Simulation summary

We ran Stillinger-Weber (force field) on CdZn4Se3Te2 (Cm) (+0.8% biaxial strain in the (001) plane) and found that its elastic strain energy is 1.101 meV/atom and its half-trace of the in-plane stress tensor (compression negative) is 0.851 GPa. We ran MACE-MPA-0 (machine-learned potential) on Co7Ag (Fmm2) (+3% biaxial strain in the (001) plane) and found that its elastic strain energy is 18.65 meV/atom and its half-trace of the in-plane stress tensor (compression negative) is 8.026 GPa. When VCo$_5$Ga$_6$ (#71) (ε$_{biax}$ = +1% in the (010) plane) is calculated with SevenNet-l3i5 (machine-learned potential), the elastic strain energy is 0.680 meV/atom and the half-trace of the in-plane stress tensor (compression negative) is 0.925 GPa. We ran SevenNet-0 (machine-learned potential) on Sc$_2$InN (#166) (+2% strain applied along the [0001] axis) and found that its elastic strain energy is 2.874 meV/atom and its σ (uniaxial, tension positive) is 2.639 GPa. We ran r2SCAN on Sn$_6$Ge$_5$Si$_5$ (#156) (ε$_{biax}$ = -1% in the (0001) plane) and found that its elastic strain energy is 2.754 meV/atom and its half-trace of the in-plane stress tensor (compression negative) is -1.577 GPa. When CsTaAs$_2$O$_8$ (#12) (under biaxial strain of +1% in the (010) plane, other dimensions fixed) is calculated with PBEsol, the elastic strain energy is 0.152 meV/atom and the half-trace of the in-plane stress tensor (compression negative) is 0.446 GPa. We ran r2SCAN+D3(BJ) on CCl$_3$F$_3$Ge (#12) (+1% strain applied along the [100] axis) and found that its elastic strain energy is 0.095 meV/atom and its σ (uniaxial, tension positive) is 0.115 GPa. We ran r2SCAN on sodium bismuth sulfide (#141) (+1% strain applied along the [110] axis) and found that its elastic strain energy is 0.504 meV/atom and its σ (uniaxial, tension positive) is 0.747 GPa. We ran PET-OMat-S (machine-learned potential) on Rb$_2$MnFeC$_6$N$_6$ (#225) (+1% [111] uniaxial strain, lateral dimensions fixed) and found that its elastic strain energy is 0.480 meV/atom and its σ (uniaxial, tension positive) is 0.982 GPa. When MgZnSe$_2$ (#160) (under biaxial strain of +2.4% in the (10$\bar{1}$0) plane, other dimensions fixed) is calculated with PET-MAD-S 1.6+D3(BJ) (machine-learned potential), the elastic strain energy is 10.58 meV/atom and the half-trace of the in-plane stress tensor (compression negative) is 2.808 GPa. When Cs2PoI6 (Fm-3m) (+3% biaxial strain in the (110) plane) is calculated with r2SCAN, the elastic strain energy is 4.955 meV/atom and the half-trace of the in-plane stress tensor (compression negative) is 0.514 GPa. When C14 TiCr$_2$ (under biaxial strain of -3% in the (0001) plane, other dimensions fixed) is calculated with r2SCAN (remark: doubtful), the elastic strain energy is 38.95 meV/atom.